| Compound | System | Theory | Remark | Onset of the O K-edge absorption (where the cross-section reaches 0.25 Mb) [eV] | Centroid of the O K-edge absorption (over 528 to 548 eV) [eV] | Peak energy of the O K-edge absorption (1st of 3 peaks) [eV] | Peak energy of the O K-edge absorption (2nd of 3 peaks) [eV] | Peak energy of the O K-edge absorption (3rd of 3 peaks) [eV] |
|---|---|---|---|---|---|---|---|---|
| InGaZnO4 in the amorphous phase | O atom (neighbours Ga at 1.87 Å (which has 4 O), Zn at 1.93 Å (4 O), In at 2.08 Å (5 O); 2.76 Å from the defect) at an O vacancy (charge +2; the missing O was bonded to 2 In and 1 Zn; nearest metals Zn at 2.0 Å, In at 2.1 Å, In at 2.3 Å, Zn at 2.7 Å and Zn at 3.1 Å), broadening of 1 eV, energy axis shifted so the ZnO peak matches experiment | r²SCAN with a full core hole | such values missed their lab check; a learned potential made the glass | 532.00 | 538.50 | 533.8 | 536.2 | 545.6 |